First-principles data

- tetragonal MnCo5 [P4/mmm], (110) surface, 3.4-Å-thick slab: PET-OMat-S (machine-learned potential) surface energy 2.50 J/m²
- Sr2AgSn5 [I4mm], Ge substituting for Sn (8-fold site), 1 in 20: HSE03 density of states within about 0.4 eV of the Fermi energy 0.364 states/eV per atom
- hexagonal BaAg2Sn3 [P6/mmm], Vac_Ba⁰, 36-atom supercell: DFT-r2SCAN mean radial displacement of the defect's first coordination shell (positive outward) -0.149 Å, maximum host-atom displacement 0.761 Å
- orthorhombic Li5CrCl8 [Cmmm], Cr_Li⁰ (site 2 of 2), 28-atom supercell: DFT-r2SCAN net μ_spin per cell 11 μ_B, highest spin moment of any atom 3.742 μ_B
- orthorhombic AlBiO4 [Cmmm], (100) surface, 6.5-Å-thick slab: r2SCAN+D3(BJ)-ATM surface energy 1.67 J/m²
- Bi3TeSe3 [P21/m], (010) surface, 6.1 Å film: DFT-PBEsol density of states within about 0.2 eV of the Fermi energy 0.333 states/eV per atom
- tetragonal Ti4Zn [I4/mmm], Vac_Ti⁰ (next to 8 Ti and 4 Zn), 25-atom supercell: DFT-HSE06 density of states within about 0.4 eV of the Fermi energy 0.686 states/eV per atom
- tetragonal TlHBr2 [I4/mcm], (100) surface, 7.3-Å-thick slab: DFT-r2SCAN ionization potential 6.33 eV
- monoclinic Ga3Al4BN8 [Cm], Ga_Al⁰ (site 2 of 3), 32-atom supercell, referenced to the pure elements: DFT-r2SCAN formation enthalpy 2.05 eV
- orthorhombic Cs3Ag2Cl3Br2 [Fmmm], Te_Cl (next to 6 Cs), 1 out of 9: DFT-PBEsol (remark: doubtful) substitution energy E_sub 3.30 eV
- tetragonal Tl2MnBr2Cl4 [I4/mmm]: vdW-DF-cx highest spin moment of any atom 2.728 μ_B
- monoclinic ordered In0.5Ga1.5NAs [Pm], Vac_Ga⁰ (site 1 of 3), 32-atom supercell: OFR2 density of states within about 0.4 eV of the Fermi energy 0.141 states/eV per atom
- WInO4 [Cmmm]: DFT-HSE06 density of states within about 0.4 eV of the Fermi energy 0.110 states/eV per atom
- In5Al [Fmmm]: BEEF-vdW density of states within about 0.4 eV of the Fermi energy 0.464 states/eV per atom
- Sc4As3Te [P63/mmc], P substituting for As (site 1 of 2), 1 in 18: BEEF-vdW density of states within about 0.4 eV of the Fermi energy 0.325 states/eV per atom
- hexagonal SrAl2 [P6/mmm], (11-20) surface, 13.9-Å-thick slab: PET-OMat-S (machine-learned potential) surface energy 0.97 J/m²
- trigonal RuCu2Al6 [P-3m1], (10-10) surface, 10.5-Å-thick slab: r2SCAN+SOC density of states within about 0.2 eV of the Fermi energy 0.430 states/eV per atom
- rhombohedral InGaZnO4 (IGZO) [R3m], W_In, 1 out of 4: AK13 theoretical max. energy gap near E_F 1.953 eV, theoretical energy separation between the highest filled and lowest empty states 0.098 eV [experimental value: undoped InGaZnO4 (R-3m): band gap = 3.5 eV (single crystal)]
- tetragonal BaPbCl4 [P4/mmm], (101) surface, 16.3-Å-thick slab: rSCAN ionization potential 7.33 eV
- tetragonal GeS2 (germanium disulfide) [I-42d], Sb_Ge, 1 out of 16: mBJ net μ_spin per cell 1 μ_B, highest spin moment of any atom 0.169 μ_B
- monoclinic VAl2Cl8 [C2/c], neutral vanadium self-interstitial, 44-atom supercell: r2SCAN+rVV10 net μ_spin per cell 11 μ_B, highest spin moment of any atom 2.604 μ_B
- monoclinic ordered In0.6Ga0.4P0.4As0.6 [Cm]: DFT-PBEsol formation energy from the elements -0.24 eV atom⁻¹
- orthorhombic Ti5Si [Cmmm], Mn_Ti (site 1 of 3), 1 out of 30: DFT (LDA) density of states within about 0.4 eV of the Fermi energy 1.343 states/eV per atom
- tetragonal ordered CsCdBr2.5Cl0.5 [I4/mmm]: LAK excess enthalpy over a mechanical mixture of Pm-3m CsCdCl3 and Pm-3m CsCdBr3 3.121 meV atom⁻¹
- tetragonal AgCu4 [P4/mmm]: EAM (force field) mean atomic volume 13.0 Å3/atom
- cubic perovskite potassium copper fluoride, Vac_Cu⁰, 40-atom supercell, referenced to the pure elements: DFT-PBEsol formation enthalpy 1.60 eV
- triclinic MnTiVSe4 [P1], Hf_Ti, 1 out of 4: PET-OMat-S (machine-learned potential) substitution energy E_sub -0.32 eV
- monoclinic ZrPdGe [P2_1/m], (010) surface, 5.9-Å-thick slab: DFT-r2SCAN vacuum work function 4.24 eV
- Zr2IrPtSi2 [Pmn21], (100) surface, 7.8 Å film: optB88-vdW density of states within about 0.2 eV of the Fermi energy 0.736 states/eV per atom
- trigonal ordered NbMoS3.5Se0.5 [P3m1], Vac_S⁰ (site 7 of 7), 36-atom supercell: r2SCAN+D3(BJ) mean radial displacement of the defect's first coordination shell (positive outward) 0.098 Å, maximum host-atom displacement 0.124 Å
- monoclinic Ga4Al4N7P [Cm], Ga_Al⁰ (site 4 of 4), 32-atom supercell: DFT-HSE06 theoretical max. energy gap near E_F 0.866 eV, theoretical energy separation between the highest filled and lowest empty states 0.866 eV
- orthorhombic WTiMo2S8 [Imm2]: DFT (LDA) density of states within about 0.4 eV of the Fermi energy 0.297 states/eV per atom